compound	case	method	remark	E_B(C 1s) (adsorbate-free surface E_vac = 0, calibrated to one experimental line) [eV]
fluorine-terminated m-HfO2(001) with a bridging F density of 7.6 nm⁻²	C atom (bonded to H and 2 C; one of 3 alike) of intact adsorbed pyridine, at a coverage of 0.95/nm²	HSE06 ΔSCF on r²SCAN+rVV10 geometries	its lab check passed, but had no case like this; one of several forms of this termination; the surface is metastable, as it has a lower form	291.23